First-principles data

- monoclinic CrTl₄Br₇ [C2/m]: r2SCAN+U+rVV10 calculated SOC-corrected band gap 0.00 eV